Simulation summary

crystal & space group & functional & magnetization M [μB per atom] \\
\hline
KHfReO6 & P4/nmm & r²SCAN & 0.0 \\